{"formula": "zincblende InP", "sg": "F-43m, no. 216", "case": "point defect P_{In}, charge +1, spin 1/2, about C3v symmetry, nucleus: In with 4 P at 2.56 to 2.57 Å, 10.51 Å from the atom with the most spin, mean of 3 alike", "xc": "HSE06", "remark": "its structure isn't quite that of the measured centre; the isotropic part lacks core polarization", "A(¹¹⁵In) principal value (smallest in magnitude) [MHz]": 22.2, "indium-115 hyperfine tensor eigenvalue with the second-largest absolute value [MHz]": 22.4, "largest-magnitude principal component of the indium-115 hyperfine interaction [MHz]": 25.2}